First-principles data

Within DFT-r2SCAN, Y3Ga5O4 (C2) is found to have a density ρ of 5.288 g/cc, a nearest-neighbor distance averaged over all atoms of 2.173 Å, an a of 6.473 Å, a unit-cell edge length b of 11.30 Å, a c-axis length of 6.644 Å and a conventional unit cell angle β of 118.6 deg.

Within DFT-r2SCAN, Al2 Ti1 (Cmcm) (remark: doubtful) is found to have a Drude plasma energy ħω_p averaged over directions of 3.738 eV and a ρ0λ averaged over transport directions of 13.55 10⁻¹⁶ Ω m².